| compound | symmetry | theory | ΔH_mix relative to HfTi₃O₈ (C2/m) and HfZr₃O₈ (C2/m) [meV atom⁻¹] |
|---|---|---|---|
| HfZr2TiO8 | P-1 | PBEsol | 13.07 |
| HfO₈Ti₂Zr | P-1 | PBEsol | 7.821 |